an Al_Hf–V_O pair at the 180° domain wall lying in the (100) plane of the polar o-phase (Pca2₁) of HfO2 (DW with no tetragonal-mode reversal or polar-layer shift, charge state +1, complex at (0, 0, 0) and (0.25, -0.25, -0.25) of the nonpolar parent, 3-coordinate O site, 51 Å² of DW per complex) was studied in LDA on r2SCAN+rVV10 geometries (remark: not checked against measurements; the wall slides freely from some places; the fixed cell favours places midway through a step; the wall is held partway through a step, so it depends on the defects' spacing; uncorrected for its images' field, which can attract the wall), where its defect–wall interaction energy, with attraction counted as positive equals 0.385 eV.
An ordered monolayer of the thiol C8H18S (R-SH → RS* + ½ H2, R = octyl) on adsorbate-free TiN(100) (coverage 4.48 molecules nm⁻², 2 per surface cell) was studied in optB88-vdW on rev-vdW-DF2 geometries (remark: not checked against measurements; noisy by about 0.05 eV), where its work function of the surface without the monolayer equals 3.18 eV.
gaseous Hf(NMe2)3(OiPr) (name: tris(dimethylamido)(isopropoxo)hafnium) was studied in ωB97M-V//ωB97X-D3(BJ), where its weight of N-centered 2p orbitals in the vertical-ionization hole orbital equals 69 %, its weight of H-centered 1s orbitals in the vertical-ionization hole orbital equals 18 %, its weight of Hf-centered 5d orbitals in the vertical-ionization hole orbital equals 6 % and its rms radius of the hole orbital for vertical ionization equals 1.7 angstrom.
Within RPBE on rescaled r2SCAN geometries, Cl trapped at a vacancy of Al in IrAl (space group Pm-3m) (Cl next to 8 Ir and 6 Al, including the vacancy's formation, Cl taken from Cl2 gas, removed Al referred to the pure element) (remark: not checked against measurements; the real crystal is probably full of vacancies, unlike this ideal one) is found to have an energy of solution ΔE_sol (ZPE not included) of 5.40 eV and a ZPE-corrected solution energy (ZPE from r2SCAN) of 5.42 eV.
Within r2SCAN with semicore states, a Ga atom (bonded to 4 O at 1.82 to 1.90 Å) (the lower in coupling of 2 such) in amorphous In-Ga-Zn oxide (In:Ga:Zn = 4:2:3) (defect-free, quenched sample 5) (remark: such values missed their lab check; a learned potential made the glass; the sign means little, as η is near 1) is found to have a C_Q(⁷¹Ga) of -17.6 MHz.
Within CCSD(T)//ωB97X-D3(BJ), the gas-phase ion-pair formation e⁻ + GaCl2(OMe) → GaCl(OMe)⁺ + Cl⁻ + e⁻ (remark: not checked against measurements) is found to have a 0 K thermochemical threshold energy of 8.48 eV.
the dipolar dissociation (DD) channel e + Hf(CF3)Cl3 → Cl⁻ + [Hf(CF3)Cl2]⁺ + e (gas phase, rearranged cation) was studied in PBE0-D3(BJ)//ωB97X-D3(BJ) (remark: not checked against measurements), where its 0 K thermochemical threshold energy equals 7.60 eV.
Within B3LYP-D4/C-PCM, the fourth transition state in the aqueous cleavage of the Si-N bond of Si(NH2)2F-NHSiH3 (a cluster model of silicon nitride) by F⁻ (4 further explicit waters, etchant at 1 mol/L, associative path; at this point: H transfer) is found to have a distance between the central Si and the leaving N of 1.910 angstrom and a magnitude of the imaginary vibrational frequency of 1002 cm⁻¹.
Within RPBE ΔSCF on r2SCAN+rVV10 geometries, a C atom (in C11H13Hf; bonded to H, 2 C and Hf; one of 9 alike) of reacted HfCp2Me2 (split into C11H13Hf (on Mo) and CH3 (on Mo)) on Mo(110) (clean surface) (adsorption density 0.89 nm⁻²) (remark: not checked against measurements; other products may be lower) is found to have a core-level C 1s binding-energy shift (relative to C bonded to H, 2 C and Hf in gaseous HfCp2Me2, after adding the adsorbate-free surface's work function) of -0.81 eV.
Within r2SCAN+rVV10, a surface Ru atom (bonded to 6 Al and 4 Ru, and to O of the adsorbate; level with the adsorbate-free surface's top heavy atom; one of 4 alike) beside reacted O3 (split into 3 × O (on Al and Ru)) on pristine RuAl (110) facet (adsorption density 1.00 nm⁻²) (remark: other products may be lower) is found to have a min. Ru-Al bond distance of 2.50 angstrom, a longest Ru–Al bond length of 2.82 angstrom, a smallest bonded Ru–Ru distance of 2.89 angstrom, a max. Ru-Ru bond distance of 3.01 angstrom and a d(Ru–O_ads) of 2.02 angstrom.
Intact adsorbed SiMe3(OH) on bare CoSi2(111) slab whose topmost trilayer is Si–Co–Si (adsorption density 0.91 nm⁻²) was studied in r2SCAN on r2SCAN+rVV10 geometries, where its Φ_(surface+adsorbate) equals 3.92 eV.
Hf_Ni in β-nickel monoaluminide was studied in r²SCAN (remark: not checked against measurements), where its defect relaxation volume equals 16.2 Å3, its strain derivative of the formation energy under tensile biaxial strain in the (001) plane equals -129 meV/% and its dE_f/dε (uniaxial stress ∥ [100], tensile ε > 0) equals -39 meV/%.